HfSeO, sheet, biaxial strain ε<sub>∥</sub> = +2%
functional: HSE06@PBE
calculated band gap: 2.3 eV

ordered Al<sub>0.5</sub>In<sub>1.5</sub>O<sub>3</sub> [R3, rhombohedral]
functional: GGA-PBEsol
enthalpy of formation: -2.0 eV per atom

cinnabar-type HgSe [P3<sub>2</sub>21, trigonal]
functional: GW (G0W0 from PBE)
calculated band gap: 1.1 eV
measured: HgSe (F-43m): band gap 0.0 eV (zero-gap material)

Pb<sub>2</sub>NBr [R-3m, rhombohedral]
functional: PET-MAD-S 1.6 (machine-learned potential)
softest optical mode frequency at q = 0 (negative if unstable): 52.20 cm⁻¹

Hg2TeO3 [Pma2]
functional: HSE06@PBE
remark: doubtful: the step to a band edge, which was taken from another method's bands, may not hold here
calculated lowest direct band-gap energy E<sub>dir</sub>: 2.990 eV

C16 Zr2Ni [I4/mcm], +1.6% biaxial strain in the (001) plane
functional: EAM (force field)
strain energy per atom: 3.987 meV per atom
direction-averaged in-plane stress σ<sub>ip</sub> (positive for tension): 2.221 GPa

ordered Hg<sub>0.5</sub>Zn<sub>0.5</sub>Te [P6<sub>3</sub>mc, hexagonal]
functional: MACE-MPA-0 (machine-learned potential)
remark: without LO-TO splitting
top zone-centre optical mode: 169 cm⁻¹

AlB<sub>3</sub>N<sub>4</sub> [Imm2, orthorhombic]
functional: PBE+D3(BJ)
calculated band gap: 2.3 eV

InAl3O6 [R3], -1.5% biaxial strain in the (11-20) plane
functional: GGA-PBEsol
strain energy per atom: 5.804 meV per atom
direction-averaged in-plane stress σ<sub>ip</sub> (positive for tension): -6.341 GPa

ordered Zr<sub>0.5</sub>Ti<sub>0.5</sub>N [P-6m2, hexagonal], +1.5% biaxial strain parallel to (0001)
functional: r2SCAN meta-GGA
volume: 11 Å3/atom

CoCu [C2/m, monoclinic]
functional: GGA-PBE
unit cell dimension a: 9.079 Å
b-axis length: 2.519 Å
unit-cell edge length c: 4.423 Å
mass per unit volume: 8.873 g/cm3
nearest-neighbor distance averaged over all atoms: 2.443 Å
lattice parameter β (conventional cell): 115.0 degrees

ordered Na<sub>0.5</sub>Li<sub>0.5</sub>AlO<sub>2</sub> [Pc, monoclinic], -2% biaxial strain parallel to (100)
functional: GGA-PBE
electron band mass: 0.45 m₀

MoReS<sub>2</sub>Te<sub>2</sub> [P-6m2, hexagonal]
functional: r²SCAN+D3(BJ)
volume: 22 Å3/atom

GeBiSbS<sub>4</sub> [I-4m2, tetragonal]
functional: PET-MAD-S 1.6 (machine-learned potential)
softest optical mode frequency at q = 0 (negative if unstable): -184.6 cm⁻¹

K<sub>2</sub>MnF<sub>4</sub> [I4/mmm, tetragonal], -0.75% [110] uniaxial strain
functional: PBEsol+U
magnetization M: 0.0 Bohr magnetons per atom

ordered AlSb<sub>0.25</sub>P<sub>0.25</sub>As<sub>0.5</sub> [Pm, monoclinic], -0.75% [001] uniaxial strain
functional: GGA-PBEsol
calculated band gap: 0.6 eV